Calculated properties

AgCo (space group P-6m2), (11-20) slab, 8.1 Å thick film
functional: PET-OMat-S (machine-learned potential)
surface formation energy: 0.85 J/m^2

Ga2InAu2 (space group P63/mmc), (0001) slab, 19.7 Å thick film
functional: DFT (r2SCAN)
remark: doubtful: it includes the strain energy of another functional's geometry
surface formation energy: 0.77 J/m^2

NiAs-type CrTe, (11-20) slab, 6.1 Å thick film
functional: MACE-MPA-0 (machine-learned potential)
surface formation energy: 0.54 J/m^2

BNbO4 (space group I41/amd), (110) surface, 4.4 Å film
functional: PW91
remark: doubtful: it includes the strain energy of another functional's geometry
surface formation energy: 1.30 J/m^2

SnHfO4 (space group Cmmm), (100) slab, 13.7 Å thick film
functional: MACE-MPA-0 (machine-learned potential)
surface formation energy: 0.87 J/m^2

Fe2CaP2 (space group I4/mmm), (101) slab, 7.1 Å thick film
functional: MACE-MPA-0 (machine-learned potential)
surface formation energy: 1.62 J/m^2

alpha-GaN, (10-10) slab, 5.5 Å thick film
functional: DFT (r2SCAN)
remark: doubtful: it includes the strain energy of another functional's geometry
surface formation energy: 1.73 J/m^2

MoTiN (space group I41md), (110) slab, 4.4 Å thick film
functional: PET-OMat-S (machine-learned potential)
surface formation energy: 2.44 J/m^2